Computed values

- SrAgSbTe3 (space group P21/m): r2SCAN+rVV10 shear modulus 18.6 GPa, Young's modulus 47.6 GPa, Poisson ratio 0.28, density 6.17 g/cm³, hydrostatic bulk modulus 35.4 GPa, universal anisotropy index 1.1